According to HSE06 on r²SCAN geometries, an O atom (bonded to 1 In and 2 Ga; 3.75 Å from the defect) at an O vacancy with one H 3.5 Å away (charge -1; as H on metal; the missing O was bonded to 3 In and 1 Ga; the metals nearest to the vacant site are In at 1.6 Å, In at 1.8 Å, In at 2.2 Å, Zn at 3.5 Å and Ga at 3.6 Å) in amorphous form of InGaZnO4 (remark: such values missed their lab check; a learned potential made the glass; metals trap two of the electrons, and in HSE06 such forms are almost never as stable as charge +1) has a ¹⁷O NMR quadrupolar coupling parameter C_Q of 5.68 MHz.

According to RPBE//rev-vdW-DF2, the reaction Ru(CH2CHCH2)2(cod)* + O* → Ru(CH2CHCH2)2* + cyclo[CH(O)CH2CH2CHCHCH2CH2CH]* on Ru(0001) precovered with 7.5 O per nm² (1.59 nm² cell, cod: 1,5-cyclooctadiene) (remark: only an estimate, as no saddle converged; the clean surface's cell may differ in width; the clean surface's value is doubtful) has a change in transition-state energy from the clean surface, with both energies relative to the gas of 3.03 eV.

According to r²SCAN ΔSCF on r²SCAN+rVV10 geometries, a C atom (in C8H8O2Ru; bonded to H, 2 C and Ru; one of 4 alike) of the adsorbed product of the step Ru(chd)(CO)3 → Ru(chd)(CO)2* + CO (chd = 1,3-cyclohexadiene) on α-cristobalite SiO2(101) slab with single (Q3) silanols at a coverage of 4.9 nm⁻² (at a coverage of 0.61/nm²) (remark: not checked against measurements; the product may have lower forms) has a core-level C 1s binding-energy shift (relative to C bonded to H, 2 C and Ru in gaseous Ru(chd)(CO)3, C-C 1.43 to 1.51 Å, C-Ru 2.22 Å) of -0.32 eV, an initial-state part of the C 1s shift (relative to C bonded to H, 2 C and Ru in gaseous Ru(chd)(CO)3, C-C 1.43 to 1.51 Å, C-Ru 2.22 Å) of 0.11 eV and a final-state (screening) part of the C 1s shift (relative to C bonded to H, 2 C and Ru in gaseous Ru(chd)(CO)3, C-C 1.43 to 1.51 Å, C-Ru 2.22 Å) of -0.43 eV.

At the r²SCAN level, magnesium-doped GaP (F-43m) with a dopant concentration of 3.9×10²⁰ atoms/cm³ (1.56% of the gallium replaced) (periodically doped with neutral impurities, r2SCAN cell parameters from before doping, excluding SOC) (remark: the same calculation in HSE06 missed its lab check) shows a computed change in the gap between the host-like VBM and CBM on doping of -0.015 eV.

According to HSE06, interstitial H near the interface of amorphous Al2O3 on amorphous SiO2 (4.3 Å into the amorphous SiO2 from interface 2, bonded to 1 O at charge +1, bonded to 1 Si at charge -1) (remark: one site in one model; a metastable level; its rebonding leaves an atom further out short of a bond; the H stays a proton, with its electrons on the stack's own atoms; its depth differs with its charge; this method missed its lab check; includes rebonding) has an optical (vertical) transition level ε_opt(0→+1) with respect to the valence band maximum of amorphous Al2O3 of 1.51 eV, an E_relax after vertical transition (0 → +1) of 3.15 eV and a mass-weighted atomic displacement on charge capture or emission, ΔQ (+1/0) of 9.7 amu^½ Å.

At the RPBE level, Co on a Si site at the Σ5 (210)[001] symmetric tilt grain boundary of CaF2-type NiSi2 (area per solute atom of 1.30 nm²) (remark: not checked against measurements; the fracture surfaces are metastable; the cut leaves faces that lie above the crystal's plain ones) shows a change in ideal work of separation per segregant atom, Rice-Wang thermodynamic model, segregant remaining at its as-fractured site (negative if embrittling) of 0.83 eV.

At the HSE06 level, the boron-nitrogen pair (BSi–NO) in HfSiO4 (hafnium orthosilicate) (space group #141) (charge +3, spin 1/2, about C1 symmetry, nucleus: N with 1 O at 1.17 Å, part of the defect and with the most spin) shows a ¹⁴N Fermi contact hyperfine constant of 21.1 MHz, a ¹⁴N dipolar HFCC A_dip (A∥ = A_iso + 2A_dip) of 42.6 MHz, a CQ(¹⁴N) of 7.44 MHz, a quadrupole asymmetry parameter of 0.36, an integrated spin magnetization in the atom's Voronoi volume of 0.712 electrons and a s-projected spin magnetization within the atom's PAW sphere of 0.016 electrons.

According to PBEsol on r²SCAN geometries, the Si recoil in Si2N2O (disilicon dinitride oxide) (sinoite-type, a > b > c, 3 N + 1 O coordinated site, 200 atoms, T = 0 K, PKA direction [0.4 -1 0.14], 32° off the closest bond, passing 0.5 Å from the Si atom 3.0 Å ahead, one run with a 56.3 eV recoil) (remark: not checked against measurements) has a stored energy of the relaxed damage of 4.64 eV.

According to r²SCAN+rVV10, a free-standing (001) slab of monoclinic (P21/c) HfO2 with 6 cation layers (2×1 cell, bare, doped with 1 N for O and 1 F for O per 53 Å² cell, dopants in the outermost cation layer) (remark: not checked against measurements) has a shortest d(N–F) of 3.35 Å and an average change in bond vectors far from the dopants of 0.01 Å.

At the r²SCAN level, interfacial diffusion of Ta at the Ru(0001)/TiN(111) coincidence interface with Ti-terminated TiN (commensurate 16:13 interface supercell, rotated 13.9°, TiN strained 0.3%/0.3%) (remark: this method missed its lab check; an idealized interface) shows a Q ∥ [2-1-10] (incl. any defect formation) of 4.22 eV, a Q ∥ [01-10] (incl. any defect formation) of 4.22 eV, a minimum activation energy over directions, referenced to bulk diffusion of -0.88 eV and an activation enthalpy of s·δ·Dgb relative to volume diffusion, lowest-energy direction of -1.06 eV.

At the LAK on r²SCAN geometries level, Sn-doped InN (P63mc, 2.78% of In sites substituted, 8.9×10²⁰ cm⁻³) (periodically doped with neutral impurities, r2SCAN cell parameters from before doping, excluding SOC) (remark: not checked against measurements) shows a rigid-band EF − E_CBM of the pure host at equal electron concentration of 1.516 eV and a D(EF) for rigid bands of the pure host at matched electron density of 1.6e+21 per eV per cm³.

According to PBEsol on r²SCAN+rVV10 geometries, an MFM capacitor of tetragonal (P4mm) BaTiO3 (001) with its VN(001) top and bottom electrodes shorted (16 cation planes thick, ending in TiO2 below and BaO above, rock-salt VN strained to fit the film, abrupt single-domain model, polarized toward the top interface) (remark: not checked against measurements; carriers spilled into the film in r2SCAN+rVV10, so barriers and fields reflect a pinned band edge, not the interface) has an out-of-plane electric field Ez inside the film (negative if antiparallel to P) of 0.3 MV/cm.

At the harmonic transition-state theory on rev-vdW-DF2 level, the reaction H2* → 2 H* on Si-terminated MnP-type RhSi(011) (axes b < a < c) precovered with 8.8 Cl per nm² (periodic surface cell of 1.58 square nanometres) (remark: this method missed its lab check on clean surfaces' barriers) shows a log10(kf/s⁻¹) at 200 °C of 12.9, a log10(kf/s⁻¹) at 300 °C of 12.9, a log10(kf/s⁻¹) at 400 °C of 12.9, a lg(k_rev/s⁻¹) at 300 °C, site-normalised, unit coverages of 7.6 and a log₁₀ of the reaction probability per gas-surface collision at 300 °C, without blocking by the layer of -1.2.

According to r²SCAN-D4/SMD//B3LYP-D4, aqueous-phase splitting of the Ga(OH)2(H2O)-OZn(OH)(H2O)2 cluster at its Ga-O linkage by H3PO4 (model for IGZO, ITO and other In, Ga, Zn or Sn oxides) (reactants plus 3 explicit H2O, etchant conc. 1 M, direct non-adduct route) (remark: this method missed its lab check; another path, with a much lower barrier, may be taken instead; the metal has fewer neighbors than in many solids, so may react far more easily than its film; the metal may hold too few waters; ωB97M-V's barriers on metals are below measured ones; forms with a further bridge, which can be much lower, were left out) has an overall free-energy barrier ΔG‡ (25 °C, largest climb from the reactants or any earlier minimum) of 35.0 kJ mol⁻¹ and a log10 k (Eyring, per bond, k in s⁻¹, 25 °C, 1 M etchant) of 6.7.

According to PBEsol on r²SCAN geometries, ruthenium-site nickel (NiRu) in RuTi (space group #221) (remark: not checked against measurements) has a dissolution energy of Ni with elemental bulk Ni and Ru as reference states of 1.06 eV.

According to rev-vdW-DF2, Ge_Ti defect at a depth of 4.6 Å in Si/Ti-terminated C54-TiSi2(131) (lattice constants ordered a < b < c) has a vertical offset of Ge above the highest atoms of the clean substrate of -4.51 Å, a displacement Δr of Ge from its nominal lattice site of 0.15 Å, a distance between Ge and the closest Si atom of 2.58 Å, a distance between Ge and the closest Ti atom of 3.13 Å, a partial charge on Ge from Bader analysis of -0.10 e and a greatest distance moved by a host atom of 0.29 Å.

According to binary-encounter-Bethe (BEB) theory on G0W0 levels//ωB97X-D3(BJ), gaseous ReI2 (name: rhenium diiodide) (remark: not checked against measurements) has a peak value of the total electron ionisation cross-section Q_ion of 17.2 Å² and an electron impact energy at maximum σ_ion of 54 eV.

At the r²SCAN+rVV10 level, the reaction SiCl3CH3(g) → SiCl2CH3* + Cl* (dissociative adsorption; SiCl2CH3 goes to the C atom and Cl to the Si atom) at two bonded surface atoms (bare Si and bare C) on (11-20) surface of 4H-SiC with H adsorbed on the remaining sites (computational cell spanning 1.07 nm^2) (remark: charges from the smooth valence density) shows a q_Bader of the atoms that came from the gas, at the transition state of -0.18 e and a total Bader charge of the atoms that came from the gas, with the products adsorbed of -0.16 e.

According to DD-r²SCAN, magnesium-site platinum (PtMg) in MgO (magnesia) (overall spin moment 1 μB when the defect charge is +1, 2 μB when it is 0) (remark: the carrier changes its orbital on the way; from an extrapolated curve; such barriers missed their lab check, and real ones can be far lower) has a hole capture barrier Eb (classical, CCD, initial charge state q = 0) of 0.83 eV.

At the HSE06 ΔSCF on r²SCAN geometries level, the carbon-strontium pair (CO–SrZr) in baddeleyite (zirconium oxide) (charge -2, on the O site with 4 Zr at 2.15 to 2.27 Å, atom: C with 1 O at 1.55 Å, 3 Zr at 2.09 to 2.33 Å and 1 Sr at 2.54 Å, part of the defect) (remark: such values missed their lab check) shows a C 1s core-level shift with respect to the carbon interstitial in the +4 charge state of -10.33 eV.

At the HSE06-D3(BJ)//r²SCAN+rVV10 level, the reaction SiH3* → SiH2* + H* (decomposition of an adsorbed fragment; the group's H moves to a surface Ge atom that is three or more bonds from its site, and its Si atom bonds to a surface Ge atom that is two bonds from its site) at the two atoms of one dimer (Ge-SiH3 and Ge-H) on otherwise adsorbate-free Ge(001)-2×1 at −3.0% in-plane strain (2.41 nm² simulation cell) (remark: not checked against measurements; a state with two lone dangling bonds may have a lower, spin-polarized form) shows an energy of reaction of 0.27 eV.

According to optB88-vdW on rev-vdW-DF2 geometries, an ordered monolayer of the thiol C12H23F3S (R-SH → RS* + ½ H2, R = 12,12,12-trifluorododecyl) on adsorbate-free Ta(110) surface (remark: this kind of calculation missed its lab check) has a coverage Γ of lowest E per molecule (tested at 3.26, 3.72 and 4.35) of 3.26 molecules/nm².

At the rev-vdW-DF2 on r²SCAN+rVV10 geometries level, Sc adatom on free-standing 1H-MoTe2 monolayer with a Mo monovacancy (remark: the same calculation in r2SCAN+rVV10 missed its lab check) shows an Eb at the lowest-energy site, relative to the free atom (positive = bound) of 8.41 eV, a ΔETS for atom permeation, referenced to the gas-phase atom of -4.01 eV, a ΔE_min (ref. adatom on pristine sheet) of -6.70 eV and a saddle-point energy for permeation through the sheet, relative to an adatom on the pristine sheet of -2.30 eV.

According to r²SCAN on HSE06 geometries, the magnesium-titanium pair (MgAl–TiAl) in AlN (aluminum nitride) (charge -1, spin 1/2, about Cs symmetry, nucleus: N with 3 Al at 1.87 Å and 1 Ti at 2.09 Å, 2.09 Å from the atom with the most spin) (remark: in a test radical the isotropic part was over 25% off the all-electron value) has a ¹⁴N Fermi contact hyperfine constant of -1.48 MHz and a ¹⁴N dipolar HFCC A_dip (A∥ = A_iso + 2A_dip) of 1.20 MHz.